Calculated properties

formula, space group, system, functional, average DOS within approximately ±0.4 eV of the Fermi level [states/eV per atom]
BaScB2O6, R-3, "Si substituting for B, 1 in 8", HSE, 0.311